Within r²SCAN, Ag2SiSe2Te (No. 36) is found to have a mean atomic volume of 26.7 Å³/atom.

Within r²SCAN, HfPtGa (No. 194) is found to have a mean atomic volume of 16.8 Å³/atom.